Simulation summary

N(S) in triclinic ordered GeSe₀.₂₅S₀.₇₅ (P1̄) (ordered compound, not a random alloy, Wyckoff site 2i, 3 × Ge at d_avg = 2.44 Å) was studied in DD-RSH-CAM (remark: this charge state isn't settled), where its distance from the N atom to its nearest neighbour, Ge (charge +1) equals 1.91 Å, its displacement of the N atom from the lattice site (charge +1) equals 0.55 Å, its distance from the N atom to its nearest neighbour, Ge (charge -1) equals 1.91 Å and its displacement of the N atom from the lattice site (charge -1) equals 0.41 Å.